r2SCAN+rVV10 gives AgSbTe (C2/m) a number of electrons in occupied 5s states per Te atom of 1.9, an occupied Te 5s band center relative to the Fermi level of -11.58 eV, a number of electrons in occupied 5p states per Te atom of 4.3 and an occupied Te 5p band center relative to the Fermi level of -3.13 eV.

DFT (r2SCAN) gives Al3GaAg4Sr2 (P-4m2) a number of electrons in occupied 4d states per Ag atom of 9.8, an occupied Ag 4d band center relative to the Fermi level of -5.41 eV, a number of electrons in occupied 4s states per Ga atom of 1.4, an occupied Ga 4s band center relative to the Fermi level of -6.09 eV, a number of electrons in occupied 4p states per Ga atom of 2.6 and an occupied Ga 4p band center relative to the Fermi level of -2.48 eV.

r2SCAN+rVV10 gives C12H17NO4 (C2/c) a number of electrons in occupied 2p states per N atom of 2.4 and an occupied N 2p band centre relative to the VBM of -5.72 eV.

DFT (r2SCAN) predicts that Ru4V3Ge (R-3m) has a number of electrons in occupied 3d states per V atom of 3.8, an occupied V 3d band center relative to the Fermi level of -2.74 eV, a number of electrons in occupied 4d states per Ru atom of 7.4, an occupied Ru 4d band center relative to the Fermi level of -3.48 eV, a number of electrons in occupied 4s states per Ge atom of 1.3 and an occupied Ge 4s band center relative to the Fermi level of -10.43 eV.

r2SCAN+U predicts that SnUIn2Br8 (P-1) has a number of electrons in occupied 5s states per Sn atom of 2.0, an occupied Sn 5s band centre relative to the VBM of -5.23 eV, a number of electrons in occupied 5p states per Sn atom of 1.4, a number of electrons in occupied 4p states per Br atom of 5.3 and an occupied Br 4p band centre relative to the VBM of -2.48 eV.

DFT (r2SCAN) predicts that Ga5Rh9Y4 (R-3m) has a number of electrons in occupied 4p states per Ga atom of 2.1 and an occupied Ga 4p band center relative to the Fermi level of -3.34 eV.

DFT (r2SCAN) gives Zn9Co2La3 (Immm) a number of electrons in occupied 5d states per La atom of 3.0, an occupied La 5d band center relative to the Fermi level of -2.14 eV, a number of electrons in occupied 4f states per La atom of 0.2, an occupied La 4f band center relative to the Fermi level of -1.39 eV, a number of electrons in occupied 3d states per Co atom of 7.8 and an occupied Co 3d band center relative to the Fermi level of -2.11 eV.

r2SCAN+rVV10 predicts that C32H34N4O2 (P-1) has a number of electrons in occupied 2p states per N atom of 2.9 and an occupied N 2p band centre relative to the VBM of -5.54 eV.

r2SCAN+U gives CoBaO2Br (Cmcm) a number of electrons in occupied 5p states per Ba atom of 5.9, an occupied Ba 5p band centre relative to the VBM of -10.81 eV, a number of electrons in occupied 3d states per Co atom of 7.0, an occupied Co 3d band centre relative to the VBM of -3.29 eV, a number of electrons in occupied 2p states per O atom of 5.1 and an occupied O 2p band centre relative to the VBM of -2.47 eV.

DFT (r2SCAN) predicts that Nb3CP (Cmcm) has a number of electrons in occupied 4d states per Nb atom of 4.2, an occupied Nb 4d band center relative to the Fermi level of -3.30 eV, a number of electrons in occupied 2p states per C atom of 3.2, an occupied C 2p band center relative to the Fermi level of -4.49 eV, a number of electrons in occupied 3p states per P atom of 3.5 and an occupied P 3p band center relative to the Fermi level of -5.15 eV.

r2SCAN+U+rVV10 gives FeSnF6·6H2O (R-3) a number of electrons in occupied 2p states per O atom of 5.1, an occupied O 2p band centre relative to the VBM of -5.88 eV, a number of electrons in occupied 1s states per H atom of 0.3, an occupied H 1s band centre relative to the VBM of -9.06 eV, a number of electrons in occupied 2p states per F atom of 5.6 and an occupied F 2p band centre relative to the VBM of -5.70 eV.

DFT (r2SCAN) gives spinel Cr4InAgS8 a number of electrons in occupied 4d states per Ag atom of 9.7, an occupied Ag 4d band centre relative to the VBM of -3.18 eV, a number of electrons in occupied 5s states per In atom of 1.0, an occupied In 5s band centre relative to the VBM of -6.92 eV, a number of electrons in occupied 5p states per In atom of 1.5 and a number of electrons in occupied 3d states per Cr atom of 4.7.

r2SCAN+rVV10 predicts that PuB2O6 (C2) has a number of electrons in occupied 6d states per Pu atom of 1.5, an occupied Pu 6d band centre relative to the VBM of -3.58 eV, a number of electrons in occupied 5f states per Pu atom of 4.8, an occupied Pu 5f band centre relative to the VBM of -1.55 eV, a number of electrons in occupied 2p states per B atom of 1.1 and an occupied B 2p band centre relative to the VBM of -5.15 eV.

DFT (r2SCAN) predicts that Ti4AsPN2 (P-6m2) has a number of electrons in occupied 3p states per P atom of 3.8, an occupied P 3p band center relative to the Fermi level of -3.66 eV, a number of electrons in occupied 2p states per N atom of 4.2 and an occupied N 2p band center relative to the Fermi level of -5.34 eV.

DFT (r2SCAN) gives LaAuIn (P-62m) a number of electrons in occupied 5d states per La atom of 2.2, an occupied La 5d band center relative to the Fermi level of -2.43 eV, a number of electrons in occupied 4f states per La atom of 0.2, an occupied La 4f band center relative to the Fermi level of -1.88 eV, a number of electrons in occupied 5d states per Au atom of 9.5 and an occupied Au 5d band center relative to the Fermi level of -5.08 eV.

DFT (r2SCAN) gives ZnLi2GeS4 (Pc) a number of electrons in occupied 3d states per Zn atom of 10, an occupied Zn 3d band centre relative to the VBM of -5.68 eV, a number of electrons in occupied 4s states per Ge atom of 1.2, an occupied Ge 4s band centre relative to the VBM of -9.70 eV, a number of electrons in occupied 4p states per Ge atom of 2.2 and a number of electrons in occupied 3p states per S atom of 5.0.